First-principles data

Cmmm BiTi8O7(010) on P21/c SrNb2O6(011) by r2SCAN+rVV10 -> shortest interatomic distance across the interface 1.98 angstrom, interfacial dipole energy 1.64 eV
1L-PtSTe/1L-GaSe by r2SCAN+rVV10 with HSE06 band edges (remark: this method failed a lab check: barrier for holes) -> VBM of GaSe relative to PtSTe -1.37 eV
film of cubic Cu3TaSe4(110) on tetragonal AlGaAs2(112) [zincblende (110)] by r2SCAN+rVV10 -> work of separation per unit area 0.826 J m-2, shortest interatomic distance across the interface 2.31 angstrom, interfacial dipole energy -0.480 eV
hexagonal LuNiAl intermetallic in P-62m, hexagonal by r2SCAN meta-GGA -> modulus of rigidity 38 GPa, tensile modulus 101 GPa
SiO2/HfO2 (amorphous, oxide dipole layer with Ba/Ta = 75/25) by r2SCAN meta-GGA (remark: a learned potential made the glass) -> Vth change -1.09 V, extra thickness 3.19 angstrom, ΔE per cation vs. crystalline oxide -1.32 eV
film of tetragonal TiAl(110) on tetragonal Cr5B3(112), coincidence cell 2 by r2SCAN+rVV10 -> work of separation per unit area 4.22 J m-2, shortest interatomic distance across the interface 2.10 angstrom, work function of TiAl minus that of Cr5B3 -0.814 eV
MnNi3Ge2 in P21/m, (201) surface by r2SCAN meta-GGA -> work function 4.66 eV
film of hexagonal NdGa2(10-11) on TiO2(110) [P42/mnm] by r2SCAN+rVV10 -> shortest interatomic distance across the interface 1.97 angstrom, interfacial dipole energy -1.16 eV